Formula & Space group & Case & Theory & Result \\
\hline
AgHfZr$_4$ & P4/mmm & - & PET-MAD-S 1.6 (machine-learned potential) & shear modulus (VRH average) 32.07 GPa; aggregate Young's modulus Y (VRH) 85.17 GPa; elastic stiffness constant C$_{11}$ 126.4 GPa; elastic stiffness constant C$_{12}$ 49.34 GPa; elastic stiffness constant C$_{13}$ 72.47 GPa; elastic stiffness constant C$_{33}$ 99.95 GPa \\
NbPd$_2$ & Immm & - & r²SCAN & electron-phonon resistivity at 300 K 12.3 μΩ·cm \\
ordered Ga$_{0.5}$Al$_{0.5}$BN$_2$ & Amm2 & - & r²SCAN & ρ$_{calc}$ 4.389 g/cm3; mean nearest-neighbor separation 1.696 angstrom; lattice parameter a 2.813 angstrom; lattice constant b 5.621 angstrom; c lattice constant 8.345 angstrom; ⟨d⟩ from the N site to its 4 NNs 1.757 angstrom \\
rock-salt cadmium monosulfide & Fm$\bar{3}$m & +4.5% uniaxial strain along [001], other dimensions held & vdW-DF-C09 & elastic strain energy 16.77 meV/atom; uniaxial stress (+ tensile, − compressive) 5.465 GPa \\
Cs2ZnF4 & I4/mmm & - & HSE & elastic stiffness constant C$_{33}$ 39.96 GPa; elastic stiffness constant C$_{44}$ 9.39 GPa; Poisson's ratio from the Hill-averaged bulk and shear moduli 0.294; polycrystalline longitudinal elastic wave velocity v$_l$ 3.102 km/s; transverse wave speed c$_T$ in a polycrystalline solid 1.676 km/s; Θ$_D$ (elastic) 207.3 K \\
AlCa$_3$N$_3$ & P4/mmm & - & GGA-PBEsol & formation enthalpy -0.86 eV per atom \\
Co$_8$Sn & I4/mmm & - & r²SCAN & average volume per atom 11.8 A^3/atom \\
GeHgS & P3m1 & +2.4% biaxial strain in the (0001) plane & rVV10 & lowest optical phonon frequency at Γ (imaginary shown as negative) 28.45 cm-1 \\